{"compound": "CaMnP2O7", "space_group": "P-1", "system": "Cl substituting for O (site 7 of 7), 1 in 28", "method": "DFT-LDA", "net spin magnetization integrated over the cell [μ_B]": 19, "largest single-site spin moment (m_max) [μ_B]": 4.816}
{"compound": "monoclinic ordered Sb2S1.5Te1.5", "space_group": "P2/m", "method": "r2SCAN+D3(BJ)", "unit-cell parameter a [angstrom]": 6.908, "unit-cell parameter b [angstrom]": 4.085, "lattice parameter c [angstrom]": 10.21, "crystallographic density Dx [g/cm³]": 5.630, "average distance from each atom to its closest neighbor [angstrom]": 2.753, "conventional unit-cell parameter β [°]": 98.50}
{"compound": "monoclinic Sc3Ag2Ga4", "space_group": "C2/m", "system": "(001) surface plane, 7.3 Å thin film", "method": "HISS", "calculated band gap [eV]": 0.00}
{"compound": "hexagonal BaCdOPo", "space_group": "P63mc", "system": "(11-20) surface plane, 4.5 Å thin film", "method": "DFT (PBEsol)", "electron affinity (EA) [eV]": 2.50}
{"compound": "AgIn5S4Se4", "space_group": "P-42m", "system": "neutral In vacancy (next to 4 S), 28-atom cell, from the pure elements", "method": "DFT (PBEsol)", "formation enthalpy [eV]": 3.65}
{"compound": "hexagonal SrAu3Ag2", "space_group": "P6/mmm", "system": "neutral strontium vacancy, 36-atom host supercell, chemical potentials taken from the elemental phases", "method": "DFT (PBEsol)", "remark": "doubtful", "formation enthalpy [eV]": 2.73}
{"compound": "tetragonal CaAu2GaAl", "space_group": "I-4m2", "system": "(100) surface plane, 4.1 Å thin film", "method": "AM05", "D(E) averaged from about 0.2 eV below to about 0.2 eV above EF [states/eV per atom]": 0.876}
{"compound": "orthorhombic magnesium orthosilicate", "space_group": "Cmc21", "system": "ruthenium-on-magnesium substitution (4-fold site), 1 out of 12", "method": "GW (G0W0 from r2SCAN)", "calculated maximum gap around the Fermi energy [eV]": 3.929, "calculated occupied-unoccupied gap [eV]": 3.929, "measured": "undoped Mg2SiO4 (forsterite, Pnma): band gap 8.4 eV (single crystal)"}
{"compound": "orthorhombic Ag3PSe4", "space_group": "Pmn21", "method": "MACE-MPA-0 (machine-learned potential)", "formation energy per atom [eV/atom]": -0.12}
{"compound": "trigonal HfSnPtS6", "space_group": "P3m1", "system": "neutral antisite hafnium on the tin sublattice, 36-atom host supercell, chemical potentials taken from the elemental phases", "method": "rVV10", "formation enthalpy [eV]": -3.05}
{"compound": "hexagonal Rb2NaAs", "space_group": "P63/mmc", "method": "r2SCAN+D3(BJ)", "remark": "doubtful: it includes the strain energy of another functional's geometry", "formation energy per atom [eV/atom]": -0.49}
{"compound": "Cu4In2SnSb", "space_group": "Pm", "method": "DFT (PBEsol)", "formation energy per atom [eV/atom]": 0.03}
{"compound": "tetragonal Sc12ZrIn3", "space_group": "P4/mmm", "system": "gallium-on-indium substitution (site 2 of 2), 1 out of 6", "method": "HSE06 hybrid DFT", "D(E) averaged from about 0.4 eV below to about 0.4 eV above EF [states/eV per atom]": 1.040}
{"compound": "trigonal Pt2NiCuAl6", "space_group": "P3m1", "system": "(11-20) surface plane, 6.2 Å thin film", "method": "r2SCAN meta-GGA", "electron work function [eV]": 4.77}
{"compound": "hexagonal Y6NiSn2", "space_group": "P-62m", "system": "neutral antisite nickel on the tin sublattice, 27-atom host supercell, chemical potentials taken from the elemental phases", "method": "DFT (PBEsol)", "formation enthalpy [eV]": 1.78}
{"compound": "orthorhombic La2CuZn4Ga3", "space_group": "C222", "system": "lithium-on-zinc substitution (site 3 of 3), 1 out of 12", "method": "r2SCAN meta-GGA", "D(E) averaged from about 0.4 eV below to about 0.4 eV above EF [states/eV per atom]": 0.423}
{"compound": "monoclinic ordered Sn0.25Ge0.25Si3.5C", "space_group": "Pm", "method": "PET-OMat-S (machine-learned potential)", "formation energy per atom [eV/atom]": 0.31}
{"compound": "monoclinic Pd5In6", "space_group": "C2/m", "system": "neutral palladium vacancy (site 2 of 3), calculated in a cell of 33 atoms", "method": "r2SCAN meta-GGA", "average outward breathing displacement of the defect's nearest neighbours [angstrom]": -0.045, "max. displacement of host atoms [angstrom]": 0.088}
{"compound": "rhombohedral ordered Ta0.25Nb0.75W0.75Mo0.25", "space_group": "R3m", "system": "neutral niobium vacancy (next to 3 Mo, 6 Nb, 1 Ta and 4 W), calculated in a cell of 32 atoms", "method": "HSE06 hybrid DFT", "D(E) averaged from about 0.4 eV below to about 0.4 eV above EF [states/eV per atom]": 0.633}
{"compound": "hexagonal Nb2RuAl3", "space_group": "P63/mmc", "system": "(10-10) surface plane, 13.4 Å thin film", "method": "DFT (PBEsol)", "surface energy σ [J m-2]": 1.97}
{"compound": "orthorhombic W2TiMoSe8", "space_group": "Pmm2", "method": "MS-PBEl", "D(E) averaged from about 0.4 eV below to about 0.4 eV above EF [states/eV per atom]": 0.322}
{"compound": "tetragonal Zr3Au", "space_group": "P4/mmm", "system": "(110) surface plane, 11.3 Å thin film", "method": "r2SCAN meta-GGA", "surface energy σ [J m-2]": 1.69}
{"compound": "monoclinic Cd3ZnHg2O6", "space_group": "C2/m", "method": "DFT (PBEsol)", "VRH shear modulus G [GPa]": 20.37, "aggregate Young's modulus Y (VRH) [GPa]": 54.55, "Γ-point frequency of the computational cell's topmost phonon branch [cm⁻¹]": 625.9, "Hill-averaged Poisson ratio": 0.339, "polycrystalline longitudinal sound velocity [km/s]": 3.092, "transverse elastic wave velocity in the polycrystal [km/s]": 1.526}
{"compound": "rhombohedral ordered Sc0.4In0.6N", "space_group": "R3m", "system": "(11-20) surface plane, 3.5 Å thin film", "method": "r2SCAN meta-GGA", "surface energy σ [J m-2]": 1.42}